Calculated properties

crystal & symmetry & case & functional & result \\
\hline
CoF6Na2 & Fm-3m & - & r2SCAN & maximum site-projected spin moment 3.458 Bohr magnetons \\
CF2OS & P21/c & -0.75% biaxial strain in the (010) plane & HSE06+D3 & length of lattice vector a 5.764 angstrom; cell length b 9.394 angstrom; cell length c 6.645 angstrom; density ρ 2.010 g/cm3; average nearest-neighbor distance ⟨dNN⟩ 1.381 angstrom; shortest C–neighbor distance in the first coordination shell 1.188 angstrom \\